First-principles data

P(O) in low quartz (SiO2) (charge +1, spin 1, about C1 symmetry, nucleus: P with 2 Si at 2.21 to 2.23 Å, part of the defect and with the most spin) was studied in DD-PBE0 on HSE06 geometries (remark: the ground state is unsure; the isotropic part lacks core polarization), where its isotropic ³¹P hyperfine coupling a equals 523 MHz and its axial ³¹P hyperfine coupling b (A∥ = a + 2b) equals -149 MHz.
antipolar orthorhombic (Pbca) HfO2 with Sc on 6.25% of the cation sites and compensating vacancies on 1.56% of the O sites (clamped to the polar phase's (001) plane at -3% biaxial strain, in its own lowest orientation, one quasi-random Hf30Sc2O63 cell) was studied in PBEsol (remark: not checked against measurements), where its shortest edge of the pseudocubic cell equals 4.867 Å, its middle edge of the pseudocubic cell equals 5.064 Å and its longest edge of the pseudocubic cell equals 5.261 Å.
Y(C) in C (Fd-3m, No. 227) (global-minimum configuration found for each charge state) was studied in r2SCAN, where its transition level above valence band (0/-1) equals 1.91 eV, its pressure coefficient of the transition level's height above the valence band (0/-1) equals 2 meV/GPa and its pressure coefficient of the transition level's depth below the conduction band (0/-1) equals 3 meV/GPa.
An O atom (bonded to 3 In and 1 Zn; 3.39 Å from the defect) at an O vacancy (charge +2; the missing O was bonded to 2 In, 1 Ga and 1 Zn; nearest metals Ga at 2.1 Å, Zn at 2.4 Å, In at 2.4 Å, In at 2.6 Å and Ga at 3.2 Å) in a-InGaZnO (In:Ga:Zn = 2:1:2) was studied in r2SCAN (remark: such values missed their lab check; a learned potential made the glass), where its quadrupole coupling C_Q of ¹⁷O equals 1.17 MHz and its field-gradient asymmetry η equals 0.62.
Within LDA on r2SCAN+rVV10 geometries, a free-standing (101) film of 3 cation layers cut from polar orthorhombic (Pca21) Hf0.5Zr0.5O2 (polar axis c, Hf and Zr in alternate planes, bare, faces named by its polarization as cut) (remark: not checked against measurements; the film left that phase as it relaxed, and what it became depends on the search) is found to have an excess energy per surface area (mean of both faces, relative to the crystal) of 1.811 J/m², an energy relative to the bulk monoclinic (P21/c) phase of 1430.0 meV per cation and a vacuum level at the polarization's positive face minus that at its negative face of 0.07 eV.
the first intermediate in the aqueous cleavage of the Si-N bond of Si(NH2)3-NHSi(CH3)3 (a cluster model of SiCN) by water (helped by H3PO4) (3 further explicit waters, etchant at 1 mol/L, associative path; at this point: adduct) was studied in ωB97M-V/SMD//B3LYP-D4, where its Si-N Wiberg bond order (bond to the leaving group) equals 0.72, its intrinsic atomic orbital charge on the central Si equals 1.70 e, its intrinsic atomic orbital charge on the leaving N equals -1.13 e and its Si-O Wiberg bond order (new bond) equals 0.40.
Within DD-PBE0 on r2SCAN+rVV10 geometries, BeO (Fm-3m) (remark: the rock-salt cell is probably only metastable; the structure is a saddle, not a minimum) is found to have a theoretical band gap of 11.31 eV. Experiment gives BeO (P63mc) a band gap of 10.59 eV (ground-state structure, not zinc-blende).
Within r2SCAN+rVV10, Zn on Mo's site in free-standing monolayer 2H-MoTe2 (remark: such values missed their lab check) is found to have a transition level above valence band (-1/-2) of 1.36 eV, a transition level below conduction band (-1/-2) of -0.19 eV and a transition level relative to the vacuum level (-1/-2) of -3.71 eV.
Within optB88-vdW//rev-vdW-DF2, the reaction CH3NCO* → CH3N* + CO* on Ru(10-11) (remark: not checked against measurements) is found to have a reaction energy (each species adsorbed separately) of -1.19 eV.
an isolated system of one neutral nickel atom and one neutral krypton atom (spin-polarized (unrestricted), lowest state found) was studied in scalar-relativistic MP2 (remark: less sure, as one determinant describes the pair poorly; unlike r2SCAN's), where its net number of unpaired spins (2 Å apart) equals 2.
Within harmonic transition-state theory on r2SCAN+rVV10//rev-vdW-DF2, detachment of acac from SiH2 in SiH2OC(CH3)(CHC(CH3)(O))* on Mo(110), with both fragments remaining adsorbed (acac: acetylacetonate) (remark: the same calculation in rev-vdW-DF2 missed its lab check on barriers) is found to have a log10 of the forward rate constant in s⁻¹ (200 °C) of 12.4, a log10 of the forward rate constant in s⁻¹ (300 °C) of 12.5, a log10 of the forward rate constant in s⁻¹ (400 °C) of 12.6 and a log10 of the backward rate constant in s⁻¹ (300 °C, per site at unit coverages) of 5.5.
Within r2SCAN, a substrate-free layer, 0.35 nm thick, parallel to the (001) plane of Ni2Si (Pnma, No. 62) (6-atomic-layer slab, both surfaces Ni-terminated, unrelaxed spacing of 0.64 Å to the subsurface Si layer, T = 300 K, transport along [010]) (remark: not checked against measurements) is found to have a ballistic conductance per width of 5.53 G₀/nm, a ballistic conductance per cross-sectional area of 1.22 ×10¹⁵ S/m², a ratio to the bulk's ballistic conductance per area of 1.88 and a ratio to the bulk's conductivity (at the same constant relaxation time) of 2.40.
Within r2SCAN+rVV10, one Rh atom on free-standing pristine monolayer 1T-TiS2 (remark: this method missed its lab check) is found to have a binding energy (at its deepest site, against the free atom, positive if bound) of 4.60 eV, an energy relative to the free atom (at the transition state for passing through) of -2.91 eV, an energy relative to bulk Rh (at its deepest site) of 1.19 eV and an energy relative to bulk Rh (at the transition state for passing through) of 2.88 eV.
the gas-phase dissociation FeCpH → FeCp + H was studied in CCSD(T)//ωB97X-D3(BJ) (remark: not checked against measurements; a ground state's spin is unsure), where its bond dissociation energy at 0 K equals 3.13 eV.
bulk Ge (Fd-3m) containing Tl_Ge defects at a site fraction of 1.56% (6.8×10²⁰ cm⁻³) (periodic array of neutral dopants, at the undoped r2SCAN lattice, site symmetry -43m) was studied in r2SCAN (remark: not checked against measurements), where its mean nearest-neighbor distance of Tl equals 2.582 Å, its displacement of Tl from the lattice site equals 0.00 Å and its mean nearest-neighbor distance of the replaced atom in the undoped host equals 2.458 Å.
An O atom (bonded to 1 In, 1 Ga and 1 Zn; 2.43 Å from the defect) at interstitial H (charge -1; as H on metal; nearest metals Zn at 1.6 Å, Zn at 1.7 Å, Ga at 2.3 Å, Zn at 2.9 Å and Zn at 3.0 Å) in amorphous In-Ga-Zn oxide (In:Ga:Zn = 1:3:6) was studied in LAK on r2SCAN geometries (remark: such values missed their lab check; a learned potential made the glass; usually not the lowest form at this charge), where its quadrupole coupling C_Q of ¹⁷O equals 5.09 MHz.
the reaction H2* + Cl* → HCl* + H* on Al/Ni-terminated NiAl(110) was studied in optB88-vdW//rev-vdW-DF2 (remark: the same calculation in rev-vdW-DF2 missed its lab check; DFT didn't follow the whole path), where its activation barrier from the separately adsorbed reactants equals 0.93 eV.
Within harmonic transition-state theory on RPBE//rev-vdW-DF2, the formation of SiI2* and an adsorbed iodine atom from SiI3* on silicon-terminated C49-type TiSi2(021) (Miller indices for a < c < b) (remark: the surface itself rearranges; an adsorbate has partly split; DFT didn't follow the whole path; the saddle is mainly another motion than the bond's breaking) is found to have a log10 of the forward rate constant in s⁻¹ (200 °C) of 11.6, a log10 of the forward rate constant in s⁻¹ (300 °C) of 11.7 and a log10 of the forward rate constant in s⁻¹ (400 °C) of 11.8.
Within r2SCAN, monoclinic (P21/c) ZrO2 with Yb on 12.5% of the cation sites and compensating vacancies on 3.12% of the O sites (stress-free, one quasi-random Zr28Yb4O62 cell) (remark: not checked against measurements) is found to have a mean optical permittivity of 4.68.
Within HSE06-D3(BJ)//r2SCAN+rVV10, a neutral Sc atom on Ga's site in clean GaN(0001)-(2×2) with Ga adatoms (1.05 nm² supercell) (remark: r2SCAN+rVV10 missed its lab check) is found to have a segregation energy from the fifth atomic layer to an adatom's place (negative if favourable) of 2.74 eV, a segregation energy from the fifth atomic layer to the top atomic layer (a site that bears an adatom) (negative if favourable) of 0.36 eV, a segregation energy from the fifth atomic layer to the top atomic layer (a threefold site) (negative if favourable) of -0.67 eV and a segregation energy from the fifth atomic layer to the third atomic layer (negative if favourable) of -0.06 eV.
Within a collision-limit estimate on PBE0-D3(BJ), the gas-phase reaction TiHCl3 → TiCl3 + H (remark: not checked against measurements) is found to have a log10 of an upper bound on the high-pressure rate constant in s⁻¹ (200 °C) of -5.5, a log10 of an upper bound on the high-pressure rate constant in s⁻¹ (300 °C) of -1.7 and a log10 of an upper bound on the high-pressure rate constant in s⁻¹ (400 °C) of 1.0.
Within rev-vdW-DF2, the dissociation step *RhCl(CO)2 → *RhCl(CO) + *CO on H/Rh(111) with 11.9 H atoms per nm² already on the surface (supercell area of 1.01 nm²) is found to have a Rh-C distance in the transition state (breaking bond) of 2.43 Å, a magnitude of the transition state's imaginary frequency (rigid slab) of 118 cm-1, a net Bader charge on the adsorbate in the transition state of -0.37 e and a zero-point correction to the forward barrier of -0.03 eV.
Within RPBE//r2SCAN+rVV10, the reaction C4H9* + NH3 → C4H10 + NH2* at a full inhibitor layer of butanethiol (bound by BuSH → C4H9* + S* + ½ H2; 2.7 per nm²) on clean W(110) surface (surface cell area 1.48 nm²) (remark: r2SCAN+rVV10 missed its lab check on layers' densities and losses; includes a rearrangement of the surface) is found to have an activation barrier (from the adsorbed state) of 0.70 eV.
the reaction BrF5(g) → BrF4(g) + F(g) was studied in PBE0-D3(BJ)//ωB97X-D3(BJ) (remark: not checked against measurements), where its bond dissociation energy at 0 K equals 2.26 eV.